Computed values

Formula  System  Functional  Remark  Activation barrier relative to the adsorbed reactant [eV]
reaction Ru(C2H5)Cp(CO)2* → Ru(C2H5)(CO)2* + (Cp)* on Ru(10-15) precovered with 8.9 CO per nm²  1.69 nm² cell  r2SCAN+rVV10//rev-vdW-DF2  the same calculation in rev-vdW-DF2 missed its lab check on clean surfaces' barriers; the barrier may be far too high, as the path may not begin at the reactant's lowest pose; DFT didn't follow the whole path  0.99
the reaction chd* → cyclo[CH2CHCHCHCHCH]* + H* on Mo(110) precovered with 2.3 (EtCp) per nm²  1.75 nm² cell, chd: 1,3-cyclohexadiene  optB88-vdW//rev-vdW-DF2  the same calculation in rev-vdW-DF2 missed its lab check on clean surfaces' barriers  0.22
the reaction CHC(O)CHCC* → CCCHC(C)O* + H* on Rh(100)  -  rev-vdW-DF2  this method missed its lab check  0.65
elementary step CF3C(O)CO* + * → CC(CF3)O* + O* on Ir(100)  -  rev-vdW-DF2  this method missed its lab check  0.92